formula; symmetry; case; functional; remark; mean lattice thermal conductivity at 200 K by the Boltzmann equation in r2SCAN+U [W/(m K)]; lattice thermal conductivity in its worst direction at 200 K by the Boltzmann equation in r2SCAN+U [W/(m K)]; ratio of the best direction's lattice thermal conductivity to the worst's at 200 K by the Boltzmann equation in r2SCAN+U
Cs2Ni2W3O12; #198; temperature: 200; Boltzmann equation in r2SCAN+U; without scattering by spins; 0.88; 0.88; 1.00